Calculated properties

## single Cu adatom at an Ti-substituted A-type step of Cu(111), with every second edge atom replaced by Ti
transition-state theory on PBEsol results
remark: the same calculation in r2SCAN+rVV10 missed its lab check on barriers; the added element's arrangement is assumed; only a scale, as the barrier is under 3 kT
rate per path of hopping on the terrace (25 °C): 3.1e+11 s⁻¹
rate per path of hopping on the terrace (100 °C): 4.6e+11 s⁻¹
rate per path of hopping on the terrace (250 °C): 7e+11 s⁻¹
rate per path of hopping on the terrace (400 °C): 8.9e+11 s⁻¹